Computed values

## missing oxygen atom with 2 added hydrogen atoms near the GaN(0001)/Al2SiO5 interface, interface 1, GaN (0001) (Ga face)/amorphous Al2SiO5, d = 0.8 Å into the Al2SiO5
HSE06 results
remark: one site in one model; not checked against measurements
binding energy (positive if bound) relative to 2 separate atoms of interstitial H 2.8 Å into the amorphous Al2SiO5 (Fermi level at the CBM of GaN): 0.08 eV